beta-Si3N4, substitutional Cd impurity at the Si site (Cd_Si), -2 charge state, 1 × 10²⁰ defects per cm³, excluding scattering by free carriers, isotropic average | HSE06 (partly with r²SCAN force constants) + T-matrix and Boltzmann transport (remark: the same calculation in r2SCAN missed its lab check on dopants that give free carriers; the defect's scattering is probably a little low; this method makes the pure crystal's conductivity far too high) | lattice contribution to thermal conductivity at 300 K including boundary scattering with Lb = 20 nm 15.7 W/mK | lattice contribution to thermal conductivity at 300 K including boundary scattering with Lb = 100 nm 25.9 W/mK | lattice contribution to thermal conductivity at 300 K including boundary scattering with Lb = 1000 nm 35.8 W/mK
α-Al2O3, substitutional As impurity at the O site (As_O), neutral spin-1/2 defects at 1×10²⁰ cm⁻³, direction-averaged | r²SCAN + T-matrix and Boltzmann transport (remark: this method missed its lab check; leaves out scattering by the defect's spin or reorientation) | lattice contribution to thermal conductivity at 300 K including boundary scattering with Lb = 20 nm 10.0 W/mK | lattice contribution to thermal conductivity at 300 K including boundary scattering with Lb = 100 nm 14.9 W/mK | lattice contribution to thermal conductivity at 300 K including boundary scattering with Lb = 1000 nm 21.2 W/mK